First-principles data

Crystal, Space group, Theory, Effective density of states at the valence band edge at 300 K [cm⁻³], Energy separation to the next valence band of the same spin [eV], Absolute energy difference between the majority- and minority-spin VBMs [eV]
RbCeMnO4, "Imma, No. 74", r²SCAN+U, 1e+20, 0.30, 1.04
Ba2CmRuO6, Fm-3m, DFT (r2SCAN), 5.2e+19, 0.00, 0.36
Ba4GdCo3O12, "Cm, No. 8", r²SCAN+U, 3.2e+20, 0.14, 0.15
KNpTiO5, C2/c, DFT (r2SCAN), 3e+20, 0.00, 1.78
K3Yb(BO3)2, "Pnnm, No. 58", DFT (r2SCAN), 3.6e+20, 0.00, 0.02
UBrF2, "Cmcm, No. 63", r²SCAN+U, 2.5e+21, 0.00, 2.50
MgMn2Si4O12, C2, r²SCAN+U, 1.9e+20, 0.88, 0.29
SrFe3O(PO4)3, "P2_1/m, No. 11", r²SCAN+U, 1.4e+20, 0.00, 0.08